First-principles data

[GGA-PBEsol] LiNO3 (R-3c), +1.5% uniaxial strain along [1-100], other dimensions held: conduction-band effective mass = 3.96 m0
[r²SCAN] orthorhombic Ni₃HgAlGa (No. 47): longest center-to-vertex distance in the Ga coordination polyhedron = 2.508 Å
[RPA@r2SCAN] hexagonal NbC (No. 194): total energy with respect to the NaCl-type structure = 10.82 meV atom⁻¹
[r2SCAN+rVV10] monoclinic Pb₅H₁₀N₂Te₂ (No. 15), at 6 GPa: calculated density = 7.831 g/cc, mean nearest-neighbour distance = 1.599 Å, average Pb-site bond length (2 nearest neighbors) = 2.100 Å
[r²SCAN] HfGeO4 (I41/a), -1.2% biaxial strain in the (110) plane: median optical transition energy = 10.28 eV, strain energy = 3.872 meV atom⁻¹, average of the two in-plane principal stresses (tension taken as positive) = -4.656 GPa
[MACE-MPA-0 (machine-learned potential)] orthorhombic Sc₂PbSb (No. 63): formation energy = -0.6 eV/atom
[PBEsol+SOC] tetragonal MnFePd₂ (No. 139) (remark: not the ground state): net magnetization = 1.9 Bohr magnetons per atom
[GGA-PBEsol] VFeCoRh (Pmmm): atomic volume = 12 Å³ per atom